{"compound": "cubic Y2O3", "space_group": "Ia-3", "system": "Cl on O's site, charge -1, spin 1, about C1 symmetry, nucleus: Y with 5 O at 2.17 to 2.38 Å and 1 Cl at 2.64 Å, 3.96 Å from the atom with the most spin", "method": "HSE06", "remark": "hardly checked against measurements for such a metal; the orbital term is left out, and may be large; the isotropic part lacks core polarization", "A_iso(⁸⁹Y) [MHz]": -36.2, "⁸⁹Y uniaxial hyperfine constant (A∥ − a_iso)/2 [MHz]": -1.90}
{"compound": "HfZrO4", "space_group": "Pc", "system": "Ti on Hf's site next to Y on Zr's site, polar orthorhombic phase, Hf and Zr in alternate (001) planes, charge 0, spin 1/2, about C1 symmetry, nucleus: Y with 8 O at 2.16 to 3.02 Å, part of the defect, 2.38 Å from the atom with the most spin", "method": "HSE06", "remark": "hardly checked against measurements for such a metal; a lower, rearranged state exists; the isotropic part lacks core polarization", "A_iso(⁸⁹Y) [MHz]": 0.66, "⁸⁹Y uniaxial hyperfine constant (A∥ − a_iso)/2 [MHz]": -0.46}